{"compound": "Fd-3m Co3O4(111) on R-3m Al4C3(0001)", "method": "r2SCAN+rVV10 with HSE06 band edges", "barrier height for holes going from Co3O4 to Al4C3 [eV]": -0.986, "barrier height for electrons going from Al4C3 to Co3O4 [eV]": 0.0715}
{"compound": "P-62m CaP(10-10) on F-43m SiGe(110)", "method": "r2SCAN+rVV10 with HSE06 band edges", "barrier height for holes going from CaP to SiGe [eV]": -0.514, "barrier height for electrons going from SiGe to CaP [eV]": -0.496}
{"compound": "hexagonal Mg(0001) on a tetragonal ZnP2(001) substrate", "method": "r2SCAN+rVV10 with HSE06 band edges", "remark": "this method failed a lab check: a barrier's change between two metals on one substrate", "n-type Schottky barrier [eV]": 0.730, "p-type Schottky barrier [eV]": 1.40}
{"compound": "tetragonal WSi2(110)/monoclinic InGa3N4(010) [wurtzite (11-20)] interface", "method": "r2SCAN+rVV10", "minimum distance across the interface d_min [Å]": 1.81, "interface dipole Δ [eV]": 0.212}
{"compound": "Y2Ga7 (10-10)", "space_group": "No. 164", "method": "r²SCAN", "surface energy σ [J m⁻²]": 0.8}
{"compound": "tetragonal MnIr(110) on an orthorhombic Bi2S3(100) substrate", "method": "r2SCAN+rVV10 with HSE06 band edges", "remark": "this method failed a lab check: a barrier's change between two metals on one substrate", "n-type Schottky barrier [eV]": -0.576, "p-type Schottky barrier [eV]": 2.20}
{"compound": "Ta(110)/BaO(001) stack", "method": "r2SCAN+rVV10 with HSE06 band edges", "n-type Schottky barrier [eV]": -0.352}
{"compound": "hexagonal InGaO3(11-20)/cubic AgBr(110) interface, lattice match 2", "method": "r2SCAN+rVV10 with HSE06 band edges", "barrier height for holes going from InGaO3 to AgBr [eV]": -1.75, "barrier height for electrons going from AgBr to InGaO3 [eV]": -0.400}
{"compound": "L21 Co2FeGa(111)/trigonal BaMg2As2(0001) interface", "method": "r2SCAN+rVV10", "minimum distance across the interface d_min [Å]": 2.41, "interface dipole Δ [eV]": 1.11}
{"compound": "AlAs0.625Sb0.375/AlAs0.375Sb0.625 heterojunction, coherently strained to (001)-oriented AlAs0.625Sb0.375", "method": "HSE06 with spin–orbit coupling", "barrier height for electrons going from AlAs0.625Sb0.375 to AlAs0.375Sb0.625 [eV]": 0.0558, "barrier height for holes going from AlAs0.625Sb0.375 to AlAs0.375Sb0.625 [eV]": -0.255, "calculated Eg(AlAs0.625Sb0.375) [eV]": 1.56, "calculated Eg(AlAs0.375Sb0.625) [eV]": 1.36}
{"compound": "Fm-3m Ir(110) on F-43m CdTe(110)", "method": "r2SCAN+rVV10", "minimum distance across the interface d_min [Å]": 2.64, "interface dipole Δ [eV]": 0.931}
{"compound": "monoclinic ZrTe3(001)/hexagonal TiB2(10-11) interface", "method": "r2SCAN+rVV10", "ideal work of separation (W_sep) [J m⁻²]": 1.08, "minimum distance across the interface d_min [Å]": 2.52, "contact potential [eV]": 0.322}
{"compound": "Pm-3m LaB6(111) on R-3m Ba3As2O8(0001)", "method": "r2SCAN+rVV10", "minimum distance across the interface d_min [Å]": 2.63, "interface dipole Δ [eV]": 2.03}
{"compound": "cubic TiCoSb(110)/tetragonal SnO2(100) interface", "method": "r2SCAN+rVV10 with HSE06 band edges", "barrier height for holes going from TiCoSb to SnO2 [eV]": 2.53, "barrier height for electrons going from SnO2 to TiCoSb [eV]": 1.08}
{"compound": "trigonal La2O3(0001)/apatite Ca5P3O12F(11-20) interface", "method": "r2SCAN+rVV10", "ideal work of separation (W_sep) [J m⁻²]": 0.930, "minimum distance across the interface d_min [Å]": 2.17, "interface dipole Δ [eV]": 0.734}
{"compound": "Pm-3m MgPd(110) on P4/mmm CoPt(100)", "method": "r2SCAN+rVV10", "ideal work of separation (W_sep) [J m⁻²]": 3.39, "minimum distance across the interface d_min [Å]": 2.58, "contact potential [eV]": -0.627}